DFT results

## TaNbP$_2$ in Pc, No. 7, (010) face, film thickness 14.1 Å
HSE06 results
remark: doubtful: the step to a band edge, which was taken from another method's bands, may not hold here
calculated direct gap E$_g$,dir: 0.389 eV

## SnSiO4 in C2221, (110) surface, 10.2 Å film
PBEsol results
avg. NN distance r$_{NN}$: 1.695 angstrom
film thickness t from the outermost nuclear positions: 7.820 angstrom

## Th$_2$Al, (101)-oriented film, ~9 Å thick, outermost Al replaced by Au
PBEsol results
remark: doubtful
density of states within about 0.2 eV of the Fermi energy: 1.309 states/eV per atom

## CdHgZnS$_3$ in P3m1, No. 156, (11$\bar{2}$0) face, film thickness 6.0 Å
PBE results
E$_{vac}$ − E$_{VBM}$: 5.83 eV

## NbRu$_2$Al in Fm$\bar{3}$m, No. 225, neutral aluminum on the ruthenium site (AlRu), 32-atom host supercell
SCAN results
remark: doubtful
density of states within about 0.4 eV of the Fermi energy: 0.165 states/eV per atom

## VWCo$_2$Si$_2$ in Pmc2$_1$, No. 26
r²SCAN results
calculated E$_g$: 0.00 eV

## In$_9$Ga$_3$Se$_9$Te$_2$S in P31m, No. 157
PBE+D3(BJ) results
volume: 28.8 Å³ per atom

## LaY$_3$Al$_4$O$_{12}$ in Im$\bar{3}$m, No. 229
SevenNet-0 (machine-learned potential) results
maximum phonon frequency at Γ (simulation cell): 788.5 cm-1

## PbCdSeTe in R3m, No. 160, neutral vacancy on the cadmium sublattice (VCd), 28-atom supercell, elemental reference states
r²SCAN results
remark: doubtful
ΔE$_f$: 1.87 eV

## TiNbAl$_6$ in C2/m, No. 12, neutral vacancy on the aluminum sublattice (VAl) (next to 8 Al, 2 Nb and 2 Ti), 24-atom host supercell
LDA results
mean outward relaxation of the nearest neighbours around the defect: -0.017 angstrom
maximum host-atom displacement Δr$_{max}$: 0.077 angstrom

## chalcopyrite BeSiAs$_2$
PBEsol results
ΔH$_f$: -0.20 eV atom⁻¹

## Hf$_3$C$_2$N in I4/mmm, No. 139, (001) face, film thickness 6.9 Å
LDA (VWN) results
density of states within about 0.2 eV of the Fermi energy: 0.214 states/eV per atom

## InSbTe$_3$ in R3m, No. 160, two-dimensional structure, 3 monolayers
PBE+D3(BJ) results
remark: doubtful
density of states within about 0.2 eV of the Fermi energy: 0.156 states/eV per atom

## Ge$_3$Si$_3$N$_8$ in P$\bar{6}$, No. 174, aluminum-for-silicon substitution (AlSi), 1 out of 6
PBE results
remark: doubtful: it includes the strain energy of another functional's geometry
energy of substitution: 1.17 eV

## Ca$_3$Hg$_3$As$_2$P in P$\bar{6}$, No. 174
PBE results
ΔH$_f$: -0.59 eV atom⁻¹

## PbAs$_2$O$_6$ in P$\bar{3}$1m, No. 162
SevenNet-0 (machine-learned potential) results
isotropic shear modulus μ (Hill approximation): 48.53 GPa
Hill-averaged Young's modulus: 126.0 GPa
elastic stiffness coefficient c$_{11}$: 227.8 GPa
elastic stiffness coefficient c$_{12}$: 91.39 GPa
elastic stiffness coefficient c$_{13}$: 57.42 GPa
elastic stiffness coefficient c$_{33}$: 124.7 GPa

## PtGa, (110)-oriented film, ca. 10 Å thick
r2SCAN+SOC results
density of states within about 0.2 eV of the Fermi energy: 0.343 states/eV per atom

## B2 CoAl in Pm-3m, Ru substituting for Al, 1 in 16
PBEsol results
density of states within about 0.4 eV of the Fermi energy: 0.575 states/eV per atom
DOS spin polarization near E$_F$: 12.86 %
cell spin magnetic moment: 6.066 Bohr magnetons
highest spin moment of any atom: 1.407 Bohr magnetons

## BN in P$\bar{6}$m2, No. 187, neutral vacancy on the boron sublattice (VB) (site 2 of 2), supercell of 48 atoms, under nitrogen-rich conditions
rVV10 results
ΔE$_f$: 7.10 eV

## Ga2AlAs3 in Imm2, (010) surface, 18.3 Å film
PW91 results
electron affinity: 3.99 eV

## SnPb$_5$S$_4$Se$_2$ in P2/m, No. 10, neutral tin on the selenium site (SnSe) (site 1 of 2), 24-atom supercell, elemental reference states
PET-MAD-S 1.6 (machine-learned potential) results
ΔE$_f$: 2.52 eV

## Zr$_2$PdZn in P4/mmm, No. 123, (110) face, film thickness 9.5 Å
PET-OMat-S (machine-learned potential) results
γ$_{surf}$: 1.38 J/m^2

## Hf$_3$CN$_2$ in P$\bar{3}$m1, No. 164
PET-OMat-S (machine-learned potential) results
bulk modulus B$_0$: 244 GPa

## NiRu in P4/mmm, No. 123, (110) face, film thickness 5.4 Å
PBEsol results
γ$_{surf}$: 2.96 J/m^2

## Ga$_3$As$_2$Sb in I$\bar{4}$m2, No. 119, (100) face, film thickness 6.2 Å
PBE results
remark: doubtful: it includes the strain energy of another functional's geometry
γ$_{surf}$: 0.51 J/m^2

## MoSi2-type Hf2Cu in I4/mmm, Mn substituting for Hf, 1 in 18
PBE results
unit-cell parameter a: 3.158 angstrom
unit-cell edge length c: 11.14 angstrom
mean distance between the dopant and its 12 nearest neighbours: 2.977 angstrom
relative variation of the volume per atom: -1.482 %

## BiSbTe3 in P2/m, sheet, 1 layer
PBEsol+D3 results
electron affinity: 4.27 eV

## SrSi$_2$ in P$\bar{3}$m1, No. 164, arsenic-for-silicon substitution (AsSi), 1 out of 18
PBEsol results
unit-cell parameter a: 3.978 angstrom
unit-cell edge length c: 5.008 angstrom
mean distance between the dopant and its 3 nearest neighbours: 2.504 angstrom
relative variation of the volume per atom: 0.545 %

## HfZr$_2$N$_4$ in I$\bar{4}$2d, No. 122
HSE06@PBE results
calculated E$_g$: 2.71 eV

## GeSi$_{11}$ in P3m1, No. 156, neutral vacancy on the silicon sublattice (VSi) (site 3 of 11), 48-atom host supercell
GFN1-xTB (tight binding) results
calculated gap between the highest occupied and lowest unoccupied levels: 0.000 eV

## InGa$_5$P$_3$SbAs$_2$ in Pm, No. 6
GFN1-xTB (tight binding) results
isotropic shear modulus μ (Hill approximation): 30.89 GPa
Hill-averaged Young's modulus: 80.05 GPa
maximum phonon frequency at Γ (simulation cell): 338.1 cm-1

## SrIr$_2$ in Fd$\bar{3}$m, No. 227, gold-for-iridium substitution (AuIr), 1 out of 16
MACE-MPA-0 (machine-learned potential) results
energy of substitution: -0.60 eV